{"formula": "polar orthorhombic HfO2", "sg": "Pca21, no. 29", "case": "strontium–strontium complex (Sr_Hf–Sr_Hf), charge -1, spin 1/2, about C1 symmetry, nucleus: Sr with 8 O at 2.33 to 2.96 Å, part of the defect, 2.33 Å from the atom with the most spin", "xc": "HSE06 hybrid DFT", "remark": "the electron may be partly the host's own; the isotropic part lacks core polarization", "isotropic hyperfine interaction constant A_iso for ⁸⁷Sr [MHz]": -19.3, "axial part (A∥ − A_iso)/2 of the ⁸⁷Sr hyperfine interaction [MHz]": -6.98}